Si(111) capped by a monolayer of H, one on each topmost Si, etch step (*Si)SiH2(OH) + HF(g) + H2O(g) → *SiH + H2O(g) + SiH2F(OH)(g) (HF breaking the last Si-Si back bond, with H2O as the proton's relay), surface area of 1.15 nm² per cell by transition-state theory on HSE06-D3(BJ)//r²SCAN+rVV10 (remark: r2SCAN+rVV10 missed its lab check on barriers) => log10(k/s⁻¹) from the adsorbed state at 25 °C -11.3, log10(k/s⁻¹) from the adsorbed state at 250 °C -1.9, log10(k/s⁻¹) from the adsorbed state at 600 °C 3.1